First-principles data

Compound & Case & Method & Remark & Magnitude of the difference between its faces' vacuum levels [eV] \\
\hline
isolated slab with 5 metal-atom layers built from bulk P42/nmc ZrO₂ in the (101) orientation & orientation given for a 3.6 × 3.6 × 5.2 Å bulk cell, each surface carrying 6 adsorbed H₂O per 45 Å² & PBEsol on r²SCAN+rVV10 geometries & not checked against measurements; some molecules are loosely bound and turn easily; sensitive to the arrangement of H & 0.01 \\
free-standing cubic (P4̄3m) HfO₂(111) slab with 5 cation layers & 4 H₂O(ads) per side per cell, cell area 44 Å² & PBEsol on r²SCAN+rVV10 geometries & not checked against measurements; the film left that phase as it relaxed, and what it became depends on the search; some molecules are loosely bound and turn easily; sensitive to the arrangement of H & 0.49 \\
isolated slab with 4 metal-atom layers built from bulk P42/nmc Hf₀.₅Zr₀.₅O₂ in the (110) orientation & Miller indices referred to a 3.6 × 3.6 × 5.2 Å cell, alternating Hf and Zr planes, 2 H₂O adsorbed per 26 Å² cell on each surface & HSE06 on r²SCAN+rVV10 geometries & not checked against measurements; sensitive to the arrangement of H & 0.00 \\